Simulation summary

We ran vdW-DF on the (100) surface of perovskite YFeO3 (t_film = 5.5 Å) and found that its vacuum work function is 4.08 eV.
When the (110) surface of HfZr4N (P-1) (11.1 Å film) is calculated with hybrid DFT (HSE06), the vacuum work function is 3.60 eV.
When the (100) surface of Ti2TaW2Mo4 (C2/m) (t_film = 6.4 Å) is calculated with r²SCAN+SOC, the vacuum work function is 4.23 eV.
When the (100) surface of Y2Sc2Ge2N (I4/mmm) (4.3 Å film) is calculated with DFT (r2SCAN), the vacuum work function is 2.75 eV.
When the (11-20) surface of Cu3Al (P3m1) (5.3 Å film) is calculated with DFT (PBEsol), the vacuum work function is 4.32 eV.
When the (010) surface of FeCoPt2 (Cm) (t_film = 6.7 Å) is calculated with DFT (r2SCAN), the vacuum work function is 4.51 eV.
We ran DFT (PBEsol) on the (100) surface of MgLaRhSi2 (I-4m2) (t_film = 6.2 Å) and found that its vacuum work function is 3.75 eV.
When the (11-20) surface of La2IrAg (R-3m) (t_film = 12.6 Å) is calculated with DFT (r2SCAN), the vacuum work function is 3.06 eV.
When the (100) surface of CaBe2Ge2-type SrPd2Sb2 (t_film = 6.9 Å) is calculated with r²SCAN+SOC, the vacuum work function is 4.00 eV.
We ran rVV10 on an isolated sheet of CoPtSe4 (P2/m) (1-layer slab) and found that its vacuum work function is 5.60 eV.
We ran HSEsol on the (10-10) surface of PdNi2Au3Sn6 (P-3m1) (t_film = 10.7 Å) and found that its vacuum work function is 4.48 eV.
When the (100) surface of SrScIn (P4/nmm) (4.9 Å film) is calculated with DFT (PBEsol), the vacuum work function is 2.52 eV.